Calculated properties

[HSEsol+SOC] Ga3AlPBiAs2 (space group Pm) (remark: doubtful: it includes the strain energy of another functional's geometry): formation energy referenced to the Pmm2 phases of Ga3AlPAs3 and Ga3AlPBi3 = 36.05 meV per atom